First-principles data

Calculations on a neutral selenium vacancy (V_Se) (site 2 of 3) in Cd₅ZnS₃Se₃ in P3m1 (48-site supercell, all Δμ = 0 relative to the elemental phases) with PBE+D3(BJ) (remark: doubtful: it includes the strain energy of another functional's geometry) yield a defect formation energy of 2.51 eV. Calculations on a neutral tin vacancy (V_Sn) (4-fold site) in spinel Sn₃N₄ in Fd-3m (Sn-rich environment, 28 atoms per supercell) with WC (remark: doubtful: it includes the strain energy of another functional's geometry) yield a defect formation energy of 7.97 eV. Calculations on a neutral Ga vacancy (site 2 of 2) in In4Ga3AlN8 in P-4 (32-atom cell, from the pure elements) with DFT-PBEsol yield a defect formation energy of 7.05 eV. Calculations on a neutral Te vacancy (site 6 of 6) in BiInSb2Te6 in Imm2 (30-atom cell, from the pure elements) with SCAN (remark: doubtful: it includes the strain energy of another functional's geometry) yield a defect formation energy of -0.02 eV. Calculations on the neutral hydrogen interstitial (Hᵢ) in Ge₃STe₂ in Cm (24-site supercell, all Δμ = 0 relative to the elemental phases) with DFT-PBEsol yield a defect formation energy of 0.95 eV. With LAK, we obtain for neutral yttrium on the indium site (Y_In) in yttrium indium phosphide Y₃InP₄ in Pm-3m (32-site supercell, all Δμ = 0 relative to the elemental phases) (remark: doubtful: it includes the strain energy of another functional's geometry) a defect formation energy of -3.73 eV. Calculations on a neutral native boron interstitial (Bᵢ) in zinc-blende BP (B-rich environment, 54 atoms per supercell) with PET-OMat-S (machine-learned potential) yield a defect formation energy of 5.28 eV. With MACE-MPA-0 (machine-learned potential), we obtain for a neutral Ge vacancy in Mg2GeO4 in Fd-3m (28-atom cell, from the pure elements) (remark: doubtful: the cell, or its vacuum, may be too small for this result) a defect formation energy of 11.26 eV. Calculations on a neutral silicon vacancy (V_Si) (site 1 of 2) in MoSiC₂ in P3m1 (32-site supercell, all Δμ = 0 relative to the elemental phases) with DFT (LDA) (remark: doubtful: it includes the strain energy of another functional's geometry) yield a defect formation energy of 5.87 eV. With PET-OMAD-S (machine-learned potential), we obtain for a neutral zirconium vacancy (V_Zr) in B2 OsZr (Zr-rich environment, 32 atoms per supercell) a defect formation energy of 4.45 eV. Calculations on a neutral La vacancy in LaRh3B2 in P6/mmm (36-atom cell, from the pure elements) with r2SCAN+SOC (remark: doubtful: it includes the strain energy of another functional's geometry) yield a defect formation energy of 2.62 eV. With revPBE+D3(BJ), we obtain for a neutral As vacancy in zinc-blende AlAs in F-43m (32-atom cell, As-rich) (remark: doubtful: it includes the strain energy of another functional's geometry) a defect formation energy of 4.62 eV. Calculations on a neutral yttrium vacancy (V_Y) in lanthanum yttrium aluminum oxide LaYAl₂O₆ in R32 (40-site supercell, all Δμ = 0 relative to the elemental phases) with PET-OMat-S+D3(BJ) (machine-learned potential) yield a defect formation energy of 12.25 eV. With PET-MAD-S 1.6 (machine-learned potential), we obtain for a neutral In vacancy (next to 3 C and 1 O) in In2CO in P3m1 (36-atom cell, from the pure elements) a defect formation energy of 5.12 eV. Calculations on a neutral indium vacancy (V_In) in AgCuIn₄ intermetallic in I422 (24-site supercell, all Δμ = 0 relative to the elemental phases) with optB88-vdW (remark: doubtful: it includes the strain energy of another functional's geometry) yield a defect formation energy of 0.29 eV. With DFT-PBE, we obtain for a neutral S-on-N antisite in In2NS in R-3m (28-atom cell, from the pure elements) a defect formation energy of -1.02 eV.